First-principles data

Sn3(BF4)F5 (P21/c) was studied in r2SCAN+rVV10 and r2SCAN, where its vibrational frequency with the highest IR intensity equals 999 cm-1, its integrated molar absorption coefficient of the strongest IR band equals 956 km/mol, its total intensity of the IR-active modes equals 5945 km/mol and its max. polar LO freq. equals 1173 cm-1.
Au1 Ba2 O6 Sc1 (Fm-3m) was studied in r²SCAN, where its vibrational frequency with the highest IR intensity equals 562 cm-1, its integrated molar absorption coefficient of the strongest IR band equals 6123 km/mol, its total intensity of the IR-active modes equals 11843 km/mol and its max. polar LO freq. equals 701 cm-1.
Ca4Al6O13 (I-43m) was studied in r²SCAN, where its vibrational frequency with the highest IR intensity equals 814 cm-1, its integrated molar absorption coefficient of the strongest IR band equals 5711 km/mol, its total intensity of the IR-active modes equals 13610 km/mol and its max. polar LO freq. equals 907 cm-1.
Y5Ru2O12 (C2/m) was studied in r2SCAN and HSE06, where its vibrational frequency with the highest IR intensity equals 322 cm-1, its integrated molar absorption coefficient of the strongest IR band equals 2177 km/mol, its total intensity of the IR-active modes equals 17694 km/mol and its max. polar LO freq. equals 750 cm-1.
Within r²SCAN, lead(II) zirconate (PbZrO3) (Cm) is found to have a vibrational frequency with the highest IR intensity of 215 cm-1, an integrated molar absorption coefficient of the strongest IR band of 1051 km/mol, a total intensity of the IR-active modes of 6895 km/mol and a max. polar LO freq. of 760 cm-1.
Ag2 Cu2 O6 Te1 (C2/m) was studied in r2SCAN and HSE06, where its vibrational frequency with the highest IR intensity equals 419 cm-1, its integrated molar absorption coefficient of the strongest IR band equals 1526 km/mol, its total intensity of the IR-active modes equals 5094 km/mol and its max. polar LO freq. equals 660 cm-1.
Within r²SCAN, Ba4 Hf3 O12 Ti1 (Amm2) is found to have a vibrational frequency with the highest IR intensity of 187 cm-1, an integrated molar absorption coefficient of the strongest IR band of 4825 km/mol, a total intensity of the IR-active modes of 24646 km/mol and a max. polar LO freq. of 728 cm-1.
Ba2 Ca1 S4 Sr1 (P2/m) was studied in r2SCAN+rVV10 and r2SCAN, where its vibrational frequency with the highest IR intensity equals 167 cm-1, its integrated molar absorption coefficient of the strongest IR band equals 682 km/mol, its total intensity of the IR-active modes equals 3115 km/mol and its max. polar LO freq. equals 292 cm-1.